an O vacancy with added NH near the interface of amorphous SiO2 on amorphous InGaZnO4 (model 2), 2.3 Å into the amorphous InGaZnO4 from interface 1 by HISS (remark: one site in one model; shallow levels aren't counted; the passivant doesn't stay bonded at the defect; the defect moves or rebonds away from this site; includes a wider rearrangement of the stack; a more oxidized form may be more stable) -> stable charge with the Fermi level at the VBM of amorphous InGaZnO4 6 e